Computed values

| crystal | symmetry | system | theory | remark | result | measured |
|---|---|---|---|---|---|---|
| Cd5Pb3S6Te2 | No. 8 | neutral missing Cd atom (site 4 of 5), 32-atom supercell | HSE06 | - | computed widest gap near the Fermi level 1.867 eV; computed gap between filled and empty levels 1.867 eV | - |
| Sr7H12Br2 | No. 174 | I-on-Br substitution (15-fold site), site fraction 1/6 | vdW-DF3-opt1 | - | computed widest gap near the Fermi level 3.633 eV; computed gap between filled and empty levels 3.633 eV | - |
| InGa4N5 | Imm2 | - | WC | - | computed widest gap near the Fermi level 1.062 eV; computed gap between filled and empty levels 1.062 eV | In0.20Ga0.80N (alloy, P63mc): band gap = 2.4 eV (film, 298 K, n-type, corrected for Fermi energy using interpolated electron mass, resonant Raman scattering) |
| Mo3WSe5Te3 | No. 6 | neutral W-on-Te antisite defect (site 3 of 3), 24-atom supercell | HSE06 | doubtful: the moment doesn't fit the electron count, so bands are partly filled on this k-mesh | computed widest gap near the Fermi level 0.235 eV; computed gap between filled and empty levels 0.000 eV; net spin moment of the cell 1.5 μB; largest spin moment on one atom 0.967 μB | - |
| Sr2GeO4 | Ama2 | F substituting for O (site 1 of 3), 1 in 24 | HSE06 | - | computed widest gap near the Fermi level 1.999 eV; computed gap between filled and empty levels 1.996 eV; net spin moment of the cell 1 μB; largest spin moment on one atom 0.126 μB | - |
| PtRb2Te2 | No. 12 | Fe-on-Pt substitution, site fraction 1/7 | r²SCAN | doubtful: the run may have ended in a false, metastable or unconverged electronic or spin state | computed widest gap near the Fermi level 0.547 eV; computed gap between filled and empty levels 0.547 eV | - |
| ordered Cd0.25Hg0.75S | No. 31 | - | GW (G₀W₀@HSE06) | - | computed widest gap near the Fermi level 0.678 eV; computed gap between filled and empty levels 0.678 eV | - |
| Al2Ga3InSb6 | No. 5 | neutral Ga-on-Al antisite defect (site 2 of 2), 36-atom supercell | GGA-PBEsol | - | computed widest gap near the Fermi level 0.217 eV; computed gap between filled and empty levels 0.217 eV | - |
| Cs2PoI6 | Fm-3m | Bi substituting for Po, 1 in 4 | DD-r2SCANH | - | computed widest gap near the Fermi level 1.907 eV; net spin moment of the cell 1 μB; largest spin moment on one atom 0.102 μB | - |
| ordered Mg0.5Cd0.5Te | No. 26 | Bi-on-Mg substitution, site fraction 1/8 | SCAN+rVV10 | - | computed widest gap near the Fermi level 1.071 eV; computed gap between filled and empty levels 0.395 eV | - |
| NbNaK2O4 | No. 82 | - | AM05 | - | computed widest gap near the Fermi level 4.123 eV; computed gap between filled and empty levels 4.123 eV | - |
| thortveitite (Sc2Si2O7) | - | Ge-on-Sc substitution, site fraction 1/6 | GGA-PBEsol | - | computed widest gap near the Fermi level 2.295 eV; computed gap between filled and empty levels 0.330 eV | - |